Simulation summary

## stepped W(110) surface with a single Rh adatom at a close-packed step
r2SCAN+rVV10 results
remark: the slab's magnetism may be an artefact
distance to the nearest W atom (at the step's foot): 2.47 Å
Bader charge (at the step's foot): -0.70 e
magnitude of its Hirshfeld spin moment (at the step's foot): 0.01 μB

## single W adatom on a (1×1) W monolayer on Ru(0001)
r2SCAN+rVV10 results
remark: the added element's arrangement is assumed
distance to the nearest W atom (at the easiest hop's saddle): 2.44 Å
height above the clean surface's outermost atom (at the easiest hop's saddle): 1.85 Å
Bader charge (at the easiest hop's saddle): -0.10 e
magnitude of its Hirshfeld spin moment (at the easiest hop's saddle): 0.00 μB

## isolated Cu adatom on the clean (001) surface of tetragonal β-Mo2N-type W2N
rev-vdW-DF2 results
remark: the surface is metastable, as it has a lower form
distance to the nearest W atom (at its lowest site): 2.63 Å
height above the clean surface's outermost atom (at its lowest site): 1.31 Å
Bader charge (at its lowest site): -0.30 e
magnitude of its Hirshfeld spin moment (at its lowest site): 0.00 μB